Simulation summary

When an O atom (bonded to 2 Ga and 1 Zn; 3.79 Å from the defect) at interstitial H (charge +1; as a hydroxyl; nearest metals Ga at 2.4 Å, Ga at 2.5 Å, Zn at 2.8 Å, Zn at 2.9 Å and Zn at 3.3 Å) in amorphous Ga-Zn oxide (Ga:Zn = 2:1) is calculated with DFT-r2SCAN (remark: such values missed their lab check; a learned potential made the glass; includes a lasting rearrangement of the glass; the sign means little, as η is near 1), the ¹⁷O quadrupolar coupling constant C_Q is 4.85 MHz and the EFG tensor asymmetry is 0.91.

We ran LC-ωPBE-D3(BJ)/SMD//B3LYP-D4 on Ge–Ge oxidation in GeH<sub>2</sub>F–GeH<sub>3</sub> (Ge cluster model) by CH3CO3H(aq) (3 further explicit waters, etchant at 1 mol/L, multistep oxidation) (remark: this method missed its lab check; the change with temperature is unreliable; ωB97M-V's barriers for Ge and SiGe are far above those from measured etch rates) and found that its log10 k (Eyring, per bond, k in s⁻¹, 80 °C, 1 M etchant) is -10.5.

We ran a collision-limit estimate on CCSD(T)//PBE0-D3(BJ) on the gas-phase reaction InCl2I → InClI + Cl (remark: not checked against measurements) and found that its log10 of an upper bound on the high-pressure rate constant in s⁻¹ at 200 °C is -21.4, its log10 of an upper bound on the high-pressure rate constant in s⁻¹ at 300 °C is -14.7 and its log10 of an upper bound on the high-pressure rate constant in s⁻¹ at 400 °C is -9.9.

When N(ads) on bare Ta(110), atomic adsorption (coverage 0.81 per nm²) is calculated with RPBE, the shortest bond from adsorbate N to surface Ta is 2.04 Å.